DFT results

rVV10 predicts that hexagonal Sb2Te (space group P-3m1) (+3% uniaxial strain along [11-20], other dimensions held) has a D(E) averaged from about 0.2 eV below to about 0.2 eV above E$_F$ of 0.072 states/eV per atom, a strain energy of 6.685 meV per atom and a σ (uniaxial, tension positive) of 2.054 GPa.